First-principles data

Sr3MgAl (Cmcm) by r²SCAN -> plasma frequency 2.32 eV, rms Fermi velocity 3.26 ×10⁵ m/s, resistivity times mean free path 34.0 ×10⁻¹⁶ Ω m², lowest plasma frequency 2.18 eV, highest plasma frequency 2.52 eV, resistivity times mean free path along best axis 31.2 ×10⁻¹⁶ Ω m²
Sc2CuZn (P4/mmm) by r²SCAN -> plasma frequency 4.64 eV, rms Fermi velocity 4.65 ×10⁵ m/s, resistivity times mean free path 11.1 ×10⁻¹⁶ Ω m², lowest plasma frequency 4.49 eV, highest plasma frequency 4.91 eV, resistivity times mean free path along best axis 10.3 ×10⁻¹⁶ Ω m²
Fr2Tl3Pb (C2/c) by r²SCAN -> plasma frequency 3.11 eV, rms Fermi velocity 6.63 ×10⁵ m/s, resistivity times mean free path 35.1 ×10⁻¹⁶ Ω m², lowest plasma frequency 0.46 eV, highest plasma frequency 5.31 eV, resistivity times mean free path along best axis 12.2 ×10⁻¹⁶ Ω m²
RhPd8Pt2 (C2/m) by r²SCAN -> plasma frequency 5.24 eV, rms Fermi velocity 3.71 ×10⁵ m/s, resistivity times mean free path 8.57 ×10⁻¹⁶ Ω m², lowest plasma frequency 4.89 eV, highest plasma frequency 5.70 eV, resistivity times mean free path along best axis 7.29 ×10⁻¹⁶ Ω m²
RhSi4As4 (P1) by r²SCAN -> plasma frequency 3.05 eV, rms Fermi velocity 4.65 ×10⁵ m/s, resistivity times mean free path 26.7 ×10⁻¹⁶ Ω m², lowest plasma frequency 2.63 eV, highest plasma frequency 3.34 eV, resistivity times mean free path along best axis 23.0 ×10⁻¹⁶ Ω m²
Ni4Pt3Zn (Pmma) by r²SCAN -> plasma frequency 4.35 eV, rms Fermi velocity 3.59 ×10⁵ m/s, resistivity times mean free path 11.3 ×10⁻¹⁶ Ω m², lowest plasma frequency 4.06 eV, highest plasma frequency 4.51 eV, resistivity times mean free path along best axis 10.0 ×10⁻¹⁶ Ω m²
CeRhAsN (P4/nmm) by r²SCAN -> plasma frequency 2.50 eV, rms Fermi velocity 2.60 ×10⁵ m/s, resistivity times mean free path 21.6 ×10⁻¹⁶ Ω m², lowest plasma frequency 0.72 eV, highest plasma frequency 3.02 eV, resistivity times mean free path along best axis 14.9 ×10⁻¹⁶ Ω m²
AmNi2GeP (I4mm) by r²SCAN -> plasma frequency 3.26 eV, rms Fermi velocity 2.94 ×10⁵ m/s, resistivity times mean free path 14.6 ×10⁻¹⁶ Ω m², lowest plasma frequency 2.50 eV, highest plasma frequency 3.58 eV, resistivity times mean free path along best axis 12.7 ×10⁻¹⁶ Ω m²
Ba2Ag4SbAs3 (P-4m2) by r²SCAN -> plasma frequency 3.89 eV, rms Fermi velocity 6.74 ×10⁵ m/s, resistivity times mean free path 23.5 ×10⁻¹⁶ Ω m², lowest plasma frequency 1.34 eV, highest plasma frequency 4.67 eV, resistivity times mean free path along best axis 16.5 ×10⁻¹⁶ Ω m²
Hf6GeAs3P2 (C2/m) by r²SCAN -> plasma frequency 3.85 eV, rms Fermi velocity 5.61 ×10⁵ m/s, resistivity times mean free path 20.1 ×10⁻¹⁶ Ω m², lowest plasma frequency 2.77 eV, highest plasma frequency 4.87 eV, resistivity times mean free path along best axis 13.5 ×10⁻¹⁶ Ω m²
La8RuAu5 (I-4) by r²SCAN -> plasma frequency 1.64 eV, rms Fermi velocity 1.61 ×10⁵ m/s, resistivity times mean free path 31.8 ×10⁻¹⁶ Ω m², lowest plasma frequency 1.56 eV, highest plasma frequency 1.68 eV, resistivity times mean free path along best axis 30.8 ×10⁻¹⁶ Ω m²
Sr2TiNbO6 (P4/mmm) by r²SCAN+U -> plasma frequency 3.48 eV, rms Fermi velocity 5.29 ×10⁵ m/s, resistivity times mean free path 21.9 ×10⁻¹⁶ Ω m², lowest plasma frequency 3.44 eV, highest plasma frequency 3.50 eV, resistivity times mean free path along best axis 21.2 ×10⁻¹⁶ Ω m²
Zn2Al (I4/mmm) by r²SCAN -> plasma frequency 11.21 eV, rms Fermi velocity 16.1 ×10⁵ m/s, resistivity times mean free path 6.48 ×10⁻¹⁶ Ω m², lowest plasma frequency 11.18 eV, highest plasma frequency 11.22 eV, resistivity times mean free path along best axis 6.39 ×10⁻¹⁶ Ω m²
HfPd9In2 (P4/mmm) by r²SCAN -> plasma frequency 3.75 eV, rms Fermi velocity 4.23 ×10⁵ m/s, resistivity times mean free path 17.8 ×10⁻¹⁶ Ω m², lowest plasma frequency 2.58 eV, highest plasma frequency 4.21 eV, resistivity times mean free path along best axis 15.0 ×10⁻¹⁶ Ω m²
ScMgZr (P4/nmm) by r²SCAN -> plasma frequency 3.20 eV, rms Fermi velocity 3.72 ×10⁵ m/s, resistivity times mean free path 19.2 ×10⁻¹⁶ Ω m², lowest plasma frequency 1.85 eV, highest plasma frequency 3.69 eV, resistivity times mean free path along best axis 14.4 ×10⁻¹⁶ Ω m²
LaMg2SnN (P4/mmm) by r²SCAN -> plasma frequency 1.81 eV, rms Fermi velocity 6.33 ×10⁵ m/s, resistivity times mean free path 99.9 ×10⁻¹⁶ Ω m², lowest plasma frequency 0.98 eV, highest plasma frequency 2.11 eV, resistivity times mean free path along best axis 76.5 ×10⁻¹⁶ Ω m²